Q: What does optB88-vdW//rev-vdW-DF2 give for the elementary step CH₃CHCH* + * → CH₃CCH* + H* on Ru(101̄1) (remark: not checked against measurements)?
A: The reaction energy with each species adsorbed separately is -0.58 eV.